orthorhombic S1 Sn2 Te1 [No. 38] by SCAN+rVV10 => calculated band gap 0.16 eV